Computed values

DFT-r2SCAN predicts that TiWO₄ (No. 47) has a volume of 10.9 Å^3/atom.
GFN1-xTB (tight binding) predicts that GeSi2N4 (Cc) (-0.8% uniaxial strain along [010]) has a volume of 10.8 Å^3/atom.
MACE-MPA-0 (machine-learned potential) gives Sn₂V₃Nb₃ (No. 155) (under biaxial strain of +1.6% in the (0001) plane) a volume of 17.7 Å^3/atom.
DFT-PBE predicts that Ga₂TlP₃ (No. 119) has a volume of 23.1 Å^3/atom.